| formula | symmetry | case | theory | remark | result |
|---|---|---|---|---|---|
| ZrV$_2$C$_2$ | Immm | - | PET-MAD-S 1.6 (machine-learned potential) | without LO-TO splitting | highest zone-center phonon frequency 648 cm⁻¹ |
| C6H7BrO3 | P1 | - | r2SCAN+D3(BJ) | - | volume 9.8 Å³ per atom |
| Re$_2$IrNi$_3$Ga$_2$ | P$\bar{4}$m2 | on the lattice of Mn2IrNi3Ga2 | BEEF-vdW | - | density of states within about 0.2 eV of the Fermi level 1.130 states/eV per atom |
| In3Se2 | R-3m | - | r2SCAN | - | volume 27.0 Å³ per atom |